{"compound": "GaN", "system": "defect pair of a P substitutional on N and a B substitutional on Ga (P_N–B_Ga), charge +1, spin 1/2, about Cs symmetry, nucleus: Ga with 4 N at 1.93 to 2.00 Å, 4.37 Å from the atom with the most spin, mean of 2 alike", "method": "PBEsol on HSE06 geometries", "remark": "this charge is never the stable one; the isotropic part lacks core polarization", "Fermi contact term for ⁶⁹Ga [MHz]": -13.2, "⁶⁹Ga anisotropic hyperfine parameter b (A∥ = a + 2b) [MHz]": 2.21}